HSE06 hybrid DFT gives CdAg2GeS4 (I-4) a HSE06 hole complexity factor of 4.8, a HSE06 hole effective mass along the lightest direction of 1.23 m_0, a largest eigenvalue of the HSE06 hole effective mass tensor of 1.31 m_0, a minimum vertical separation between the two highest valence bands near the VBM (HSE06) of 0.03 eV, an assured hole Fermi surface complexity factor (HSE06) of 3.0 and an assured hole DOS mass m_dh calculated with the HSE06 hybrid functional of 2.90 m_0. HSE06 hybrid DFT gives AgDyTe2 (P-42_1m) (remark: without spin-orbit coupling) a HSE06 hole complexity factor of 1.0, a HSE06 hole effective mass along the lightest direction of 0.34 m_0, a largest eigenvalue of the HSE06 hole effective mass tensor of 0.46 m_0, a minimum vertical separation between the two highest valence bands near the VBM (HSE06) of 0.15 eV, an assured hole Fermi surface complexity factor (HSE06) of 1.0 and an assured hole DOS mass m_dh calculated with the HSE06 hybrid functional of 0.40 m_0. HSE06 hybrid DFT gives GaAgTeSe (I2_12_12_1) a HSE06 hole complexity factor of 0.9, a HSE06 hole effective mass along the lightest direction of 0.41 m_0, a largest eigenvalue of the HSE06 hole effective mass tensor of 0.68 m_0, a minimum vertical separation between the two highest valence bands near the VBM (HSE06) of 0.08 eV, an assured hole Fermi surface complexity factor (HSE06) of 0.9 and an assured hole DOS mass m_dh calculated with the HSE06 hybrid functional of 0.44 m_0. HSE06 hybrid DFT gives IrBiS (P2_13) a HSE06 hole complexity factor of 5.9, a HSE06 hole effective mass along the lightest direction of 0.39 m_0, a largest eigenvalue of the HSE06 hole effective mass tensor of 0.39 m_0, a minimum vertical separation between the two highest valence bands near the VBM (HSE06) of 0.28 eV, an assured hole Fermi surface complexity factor (HSE06) of 5.9 and an assured hole DOS mass m_dh calculated with the HSE06 hybrid functional of 1.27 m_0. HSE06 hybrid DFT predicts that Ge8Te7S (R3m) has a HSE06 hole complexity factor of 6.5, a HSE06 hole effective mass along the lightest direction of 0.27 m_0, a largest eigenvalue of the HSE06 hole effective mass tensor of 0.37 m_0, a minimum vertical separation between the two highest valence bands near the VBM (HSE06) of 0.15 eV, an assured hole Fermi surface complexity factor (HSE06) of 2.1 and an assured hole DOS mass m_dh calculated with the HSE06 hybrid functional of 0.65 m_0. HSE06 hybrid DFT predicts that Al4CdSb4S (R3m) has a HSE06 hole complexity factor of 1.7, a HSE06 hole effective mass along the lightest direction of 0.20 m_0, a largest eigenvalue of the HSE06 hole effective mass tensor of 9.39 m_0, a minimum vertical separation between the two highest valence bands near the VBM (HSE06) of 0.21 eV, an assured hole Fermi surface complexity factor (HSE06) of 1.7 and an assured hole DOS mass m_dh calculated with the HSE06 hybrid functional of 0.42 m_0. HSE06 hybrid DFT predicts that cadmium tetraphosphide (CdP4) (P2_1/c) has a HSE06 hole complexity factor of 1.2, a HSE06 hole effective mass along the lightest direction of 0.15 m_0, a largest eigenvalue of the HSE06 hole effective mass tensor of 0.76 m_0, a minimum vertical separation between the two highest valence bands near the VBM (HSE06) of 0.59 eV, an assured hole Fermi surface complexity factor (HSE06) of 1.2 and an assured hole DOS mass m_dh calculated with the HSE06 hybrid functional of 0.31 m_0. HSE06 hybrid DFT gives SnCdSbP (Cc) a HSE06 hole complexity factor of 0.9, a HSE06 hole effective mass along the lightest direction of 0.13 m_0, a largest eigenvalue of the HSE06 hole effective mass tensor of 0.56 m_0, a minimum vertical separation between the two highest valence bands near the VBM (HSE06) of 0.09 eV, an assured hole Fermi surface complexity factor (HSE06) of 0.9 and an assured hole DOS mass m_dh calculated with the HSE06 hybrid functional of 0.24 m_0. HSE06 hybrid DFT predicts that chalcopyrite CdSiAs2 (I-42d) has a HSE06 hole complexity factor of 1.0, a HSE06 hole effective mass along the lightest direction of 0.18 m_0, a largest eigenvalue of the HSE06 hole effective mass tensor of 0.43 m_0, a minimum vertical separation between the two highest valence bands near the VBM (HSE06) of 0.21 eV, an assured hole Fermi surface complexity factor (HSE06) of 1.0 and an assured hole DOS mass m_dh calculated with the HSE06 hybrid functional of 0.29 m_0. HSE06 hybrid DFT predicts that InCu2BS4 (I-4) has a HSE06 hole complexity factor of 6.3, a HSE06 hole effective mass along the lightest direction of 1.19 m_0, a largest eigenvalue of the HSE06 hole effective mass tensor of 1.29 m_0, a minimum vertical separation between the two highest valence bands near the VBM (HSE06) of 0.00 eV, an assured hole Fermi surface complexity factor (HSE06) of 2.6 and an assured hole DOS mass m_dh calculated with the HSE06 hybrid functional of 2.40 m_0. HSE06 hybrid DFT gives Ag2SiP2 (I-42d) a HSE06 hole complexity factor of 1.0, a HSE06 hole effective mass along the lightest direction of 0.17 m_0, a largest eigenvalue of the HSE06 hole effective mass tensor of 0.39 m_0, a minimum vertical separation between the two highest valence bands near the VBM (HSE06) of 0.94 eV, an assured hole Fermi surface complexity factor (HSE06) of 1.0 and an assured hole DOS mass m_dh calculated with the HSE06 hybrid functional of 0.28 m_0. HSE06 hybrid DFT gives YAgTe2 (P-421m) a HSE06 hole complexity factor of 1.0, a HSE06 hole effective mass along the lightest direction of 0.33 m_0, a largest eigenvalue of the HSE06 hole effective mass tensor of 0.48 m_0, a minimum vertical separation between the two highest valence bands near the VBM (HSE06) of 0.03 eV, an assured hole Fermi surface complexity factor (HSE06) of 1.0 and an assured hole DOS mass m_dh calculated with the HSE06 hybrid functional of 0.36 m_0. HSE06 hybrid DFT gives Mg4Te3S (I-42m) a HSE06 hole complexity factor of 1.8, a HSE06 hole effective mass along the lightest direction of 1.38 m_0, a largest eigenvalue of the HSE06 hole effective mass tensor of 1.46 m_0, a minimum vertical separation between the two highest valence bands near the VBM (HSE06) of 0.01 eV, an assured hole Fermi surface complexity factor (HSE06) of 1.8 and an assured hole DOS mass m_dh calculated with the HSE06 hybrid functional of 2.07 m_0. HSE06 hybrid DFT predicts that CdCuAgSiTe4 (I-4) has a HSE06 hole complexity factor of 1.5, a HSE06 hole effective mass along the lightest direction of 0.39 m_0, a largest eigenvalue of the HSE06 hole effective mass tensor of 0.47 m_0, a minimum vertical separation between the two highest valence bands near the VBM (HSE06) of 0.01 eV, an assured hole Fermi surface complexity factor (HSE06) of 1.5 and an assured hole DOS mass m_dh calculated with the HSE06 hybrid functional of 0.59 m_0. HSE06 hybrid DFT gives GaInCu2Te4 (I-4) a HSE06 hole complexity factor of 1.7, a HSE06 hole effective mass along the lightest direction of 0.42 m_0, a largest eigenvalue of the HSE06 hole effective mass tensor of 0.43 m_0, a minimum vertical separation between the two highest valence bands near the VBM (HSE06) of 0.01 eV, an assured hole Fermi surface complexity factor (HSE06) of 1.7 and an assured hole DOS mass m_dh calculated with the HSE06 hybrid functional of 0.60 m_0. HSE06 hybrid DFT gives CdBeGe2P4 (I-4) a HSE06 hole complexity factor of 1.2, a HSE06 hole effective mass along the lightest direction of 0.41 m_0, a largest eigenvalue of the HSE06 hole effective mass tensor of 0.45 m_0, a minimum vertical separation between the two highest valence bands near the VBM (HSE06) of 0.06 eV, an assured hole Fermi surface complexity factor (HSE06) of 1.2 and an assured hole DOS mass m_dh calculated with the HSE06 hybrid functional of 0.49 m_0. HSE06 hybrid DFT predicts that AlCdSbSe (R3m) has a HSE06 hole complexity factor of 1.5, a HSE06 hole effective mass along the lightest direction of 0.20 m_0, a largest eigenvalue of the HSE06 hole effective mass tensor of 2.02 m_0, a minimum vertical separation between the two highest valence bands near the VBM (HSE06) of 0.29 eV, an assured hole Fermi surface complexity factor (HSE06) of 1.5 and an assured hole DOS mass m_dh calculated with the HSE06 hybrid functional of 0.37 m_0. HSE06 hybrid DFT gives ZnCu2SiTe2S2 (C2) a HSE06 hole complexity factor of 0.9, a HSE06 hole effective mass along the lightest direction of 0.53 m_0, a largest eigenvalue of the HSE06 hole effective mass tensor of 1.16 m_0, a minimum vertical separation between the two highest valence bands near the VBM (HSE06) of 0.11 eV, an assured hole Fermi surface complexity factor (HSE06) of 0.9 and an assured hole DOS mass m_dh calculated with the HSE06 hybrid functional of 0.65 m_0. HSE06 hybrid DFT gives chalcopyrite cadmium tin diphosphide (I-42d) a HSE06 hole complexity factor of 1.0, a HSE06 hole effective mass along the lightest direction of 0.34 m_0, a largest eigenvalue of the HSE06 hole effective mass tensor of 0.52 m_0, a minimum vertical separation between the two highest valence bands near the VBM (HSE06) of 0.06 eV, an assured hole Fermi surface complexity factor (HSE06) of 1.0 and an assured hole DOS mass m_dh calculated with the HSE06 hybrid functional of 0.44 m_0. HSE06 hybrid DFT gives Zn2Ge2SbP3 (C2) a HSE06 hole complexity factor of 1.3, a HSE06 hole effective mass along the lightest direction of 0.32 m_0, a largest eigenvalue of the HSE06 hole effective mass tensor of 0.54 m_0, a minimum vertical separation between the two highest valence bands near the VBM (HSE06) of 0.03 eV, an assured hole Fermi surface complexity factor (HSE06) of 1.3 and an assured hole DOS mass m_dh calculated with the HSE06 hybrid functional of 0.49 m_0. HSE06 hybrid DFT gives CuPrS2 (P2_1/c) (remark: without spin-orbit coupling) a HSE06 hole complexity factor of 1.4, a HSE06 hole effective mass along the lightest direction of 0.30 m_0, a largest eigenvalue of the HSE06 hole effective mass tensor of 1.40 m_0, a minimum vertical separation between the two highest valence bands near the VBM (HSE06) of 0.04 eV, an assured hole Fermi surface complexity factor (HSE06) of 1.4 and an assured hole DOS mass m_dh calculated with the HSE06 hybrid functional of 0.75 m_0. HSE06 hybrid DFT predicts that SnAg2TeSe2 (Cmc2_1) has a HSE06 hole complexity factor of 0.9, a HSE06 hole effective mass along the lightest direction of 0.50 m_0, a largest eigenvalue of the HSE06 hole effective mass tensor of 1.41 m_0, a minimum vertical separation between the two highest valence bands near the VBM (HSE06) of 0.06 eV, an assured hole Fermi surface complexity factor (HSE06) of 0.9 and an assured hole DOS mass m_dh calculated with the HSE06 hybrid functional of 0.62 m_0. HSE06 hybrid DFT gives MgAg2SiTe4 (I-42m) a HSE06 hole complexity factor of 0.7, a HSE06 hole effective mass along the lightest direction of 0.45 m_0, a largest eigenvalue of the HSE06 hole effective mass tensor of 0.60 m_0, a minimum vertical separation between the two highest valence bands near the VBM (HSE06) of 0.11 eV, an assured hole Fermi surface complexity factor (HSE06) of 0.7 and an assured hole DOS mass m_dh calculated with the HSE06 hybrid functional of 0.40 m_0. HSE06 hybrid DFT gives OsSbS (P21/c) a HSE06 hole complexity factor of 3.1, a HSE06 hole effective mass along the lightest direction of 0.95 m_0, a largest eigenvalue of the HSE06 hole effective mass tensor of 2.92 m_0, a minimum vertical separation between the two highest valence bands near the VBM (HSE06) of 0.10 eV, an assured hole Fermi surface complexity factor (HSE06) of 1.1 and an assured hole DOS mass m_dh calculated with the HSE06 hybrid functional of 1.01 m_0. HSE06 hybrid DFT predicts that CdAg2GeTe3Se (Cm) has a HSE06 hole complexity factor of 1.0, a HSE06 hole effective mass along the lightest direction of 0.17 m_0, a largest eigenvalue of the HSE06 hole effective mass tensor of 1.25 m_0, a minimum vertical separation between the two highest valence bands near the VBM (HSE06) of 0.07 eV, an assured hole Fermi surface complexity factor (HSE06) of 1.0 and an assured hole DOS mass m_dh calculated with the HSE06 hybrid functional of 0.36 m_0. HSE06 hybrid DFT gives HgAg2GeTe2Se2 (C2) a HSE06 hole complexity factor of 1.2, a HSE06 hole effective mass along the lightest direction of 0.21 m_0, a largest eigenvalue of the HSE06 hole effective mass tensor of 1.09 m_0, a minimum vertical separation between the two highest valence bands near the VBM (HSE06) of 0.12 eV, an assured hole Fermi surface complexity factor (HSE06) of 1.2 and an assured hole DOS mass m_dh calculated with the HSE06 hybrid functional of 0.43 m_0. HSE06 hybrid DFT predicts that CdCu2SiTeSe3 (Cm) has a HSE06 hole complexity factor of 1.0, a HSE06 hole effective mass along the lightest direction of 0.37 m_0, a largest eigenvalue of the HSE06 hole effective mass tensor of 1.18 m_0, a minimum vertical separation between the two highest valence bands near the VBM (HSE06) of 0.08 eV, an assured hole Fermi surface complexity factor (HSE06) of 1.0 and an assured hole DOS mass m_dh calculated with the HSE06 hybrid functional of 0.51 m_0. HSE06 hybrid DFT gives chalcopyrite BeSiAs2 (I-42d) a HSE06 hole complexity factor of 2.0, a HSE06 hole effective mass along the lightest direction of 0.37 m_0, a largest eigenvalue of the HSE06 hole effective mass tensor of 0.39 m_0, a minimum vertical separation between the two highest valence bands near the VBM (HSE06) of 0.00 eV, an assured hole Fermi surface complexity factor (HSE06) of 2.0 and an assured hole DOS mass m_dh calculated with the HSE06 hybrid functional of 0.61 m_0. HSE06 hybrid DFT gives arsenic monoselenide (As4Se4) (P2_1/c) a HSE06 hole complexity factor of 1.5, a HSE06 hole effective mass along the lightest direction of 1.14 m_0, a largest eigenvalue of the HSE06 hole effective mass tensor of 1.51 m_0, a minimum vertical separation between the two highest valence bands near the VBM (HSE06) of 0.00 eV, an assured hole Fermi surface complexity factor (HSE06) of 1.5 and an assured hole DOS mass m_dh calculated with the HSE06 hybrid functional of 1.67 m_0. HSE06 hybrid DFT predicts that PtGeSe (Pca2_1) has a HSE06 hole complexity factor of 2.6, a HSE06 hole effective mass along the lightest direction of 0.23 m_0, a largest eigenvalue of the HSE06 hole effective mass tensor of 0.59 m_0, a minimum vertical separation between the two highest valence bands near the VBM (HSE06) of 0.23 eV, an assured hole Fermi surface complexity factor (HSE06) of 2.5 and an assured hole DOS mass m_dh calculated with the HSE06 hybrid functional of 0.58 m_0. HSE06 hybrid DFT predicts that Zn2CaAs2 (P-3m1) has a HSE06 hole complexity factor of 0.9, a HSE06 hole effective mass along the lightest direction of 0.28 m_0, a largest eigenvalue of the HSE06 hole effective mass tensor of 0.51 m_0, a minimum vertical separation between the two highest valence bands near the VBM (HSE06) of 0.05 eV, an assured hole Fermi surface complexity factor (HSE06) of 0.9 and an assured hole DOS mass m_dh calculated with the HSE06 hybrid functional of 0.31 m_0. HSE06 hybrid DFT predicts that In2CuAgTe2Se2 (C2) has a HSE06 hole complexity factor of 0.9, a HSE06 hole effective mass along the lightest direction of 0.26 m_0, a largest eigenvalue of the HSE06 hole effective mass tensor of 0.81 m_0, a minimum vertical separation between the two highest valence bands near the VBM (HSE06) of 0.07 eV, an assured hole Fermi surface complexity factor (HSE06) of 0.9 and an assured hole DOS mass m_dh calculated with the HSE06 hybrid functional of 0.42 m_0.